DFT results

* K3Po2 (space group C2/c): r2SCAN+rVV10 states at the Fermi level 0.098 per eV per atom
* cubic CuPt6Mg (space group Fm-3m): r2SCAN states at the Fermi level 0.78 per eV per atom
* SrIrGa3 (space group Cmcm): r2SCAN states at the Fermi level 0.44 per eV per atom
* monoclinic Zn3Rh2Sr4 (space group C2/m): r2SCAN states at the Fermi level 0.56 per eV per atom
* cubic Pt4CeCa (space group F-43m): r2SCAN states at the Fermi level 1.04 per eV per atom
* Ti2Pd3Ag (space group P4mm): r2SCAN states at the Fermi level 0.36 per eV per atom
* orthorhombic FeTi2B2 (space group Cmmm): r2SCAN states at the Fermi level 0.43 per eV per atom
* tetragonal In5MgLa2 (space group I4/mmm): r2SCAN states at the Fermi level 0.48 per eV per atom
* tetragonal CuMgLaSi2 (space group I-4m2): r2SCAN states at the Fermi level 0.28 per eV per atom
* tetragonal Mn4Ti5Zr (space group P4/mmm): r2SCAN states at the Fermi level 0.97 per eV per atom
* tetragonal IrRh3Sr2Ge4 (space group P-4m2): r2SCAN states at the Fermi level 0.25 per eV per atom
* Sc6IrPd5 (space group Cmmm): r2SCAN states at the Fermi level 0.58 per eV per atom
* rhombohedral InPt2La (space group R-3m): r2SCAN states at the Fermi level 0.49 per eV per atom
* La4SnBiTe2 (space group P2/m): r2SCAN+rVV10 states at the Fermi level 0.31 per eV per atom
* tetragonal Sc2AsP (space group P4/mmm): r2SCAN states at the Fermi level 0.11 per eV per atom
* hexagonal Ga3Ho (space group P63/mmc): r2SCAN states at the Fermi level 0.34 per eV per atom
* orthorhombic IrRhB (space group Fdd2): r2SCAN states at the Fermi level 0.89 per eV per atom
* Tl3WO7 (space group Cmcm): r2SCAN states at the Fermi level 0.086 per eV per atom
* Sc3Ru2In (space group P4/mmm): r2SCAN states at the Fermi level 0.48 per eV per atom
* Ag2Au2In (space group C2/m): r2SCAN states at the Fermi level 0.26 per eV per atom
* Hf2ZrIr (space group P4/mmm): r2SCAN states at the Fermi level 0.80 per eV per atom
* Sr5Rh2 (space group C2/c): r2SCAN states at the Fermi level 0.52 per eV per atom
* tetragonal Cu2Pd9Co (space group P4/mmm): r2SCAN states at the Fermi level 0.91 per eV per atom
* tetragonal Zn4Au3PdLa2 (space group P-4m2): r2SCAN states at the Fermi level 0.62 per eV per atom
* hexagonal Al3AuTi2 (space group P63/mmc): r2SCAN states at the Fermi level 0.61 per eV per atom
* VMnCo2 (space group Fm-3m): r2SCAN states at the Fermi level 0.66 per eV per atom
* cubic Cr22MoC6 (space group Fm-3m): r2SCAN states at the Fermi level 0.60 per eV per atom
* tetragonal Mo4VSi3 (space group I4/mcm): r2SCAN states at the Fermi level 0.54 per eV per atom
* cubic AlEr3C (space group Pm-3m): r2SCAN states at the Fermi level 0.094 per eV per atom
* orthorhombic Ba7PS5 (space group Cmcm): r2SCAN+rVV10 states at the Fermi level 0.25 per eV per atom
* monoclinic AlAg2Ca2 (space group C2/m): r2SCAN states at the Fermi level 0.62 per eV per atom
* tetragonal Ru4NbHf5 (space group P4/mmm): r2SCAN states at the Fermi level 0.41 per eV per atom